Compound & Symmetry & Theory & Volume [Å³/atom] \\
\hline
ZrHf$_{2}$SiO$_{8}$ & No. 121 & DFT-r2SCAN & 11 \\